Calculated properties

| crystal | case | theory | remark | electric quadrupole coupling constant C_Q of the O-17 nucleus [MHz] |
|---|---|---|---|---|
| amorphous InGaZnO4 of low density (5.24 g/cm³) | O atom (bonded to 1 In and 3 Zn; 3.55 Å from the defect) at an O vacancy (charge 0; the missing O was bonded to 2 In and 2 Zn; nearest metals In at 2.1 Å, In at 2.1 Å, Zn at 2.5 Å, Zn at 2.6 Å and Ga at 3.7 Å) | LAK on r2SCAN geometries | such values missed their lab check; a learned potential made the glass; includes a lasting rearrangement of the glass; the sign means little, as η is near 1 | -2.67 |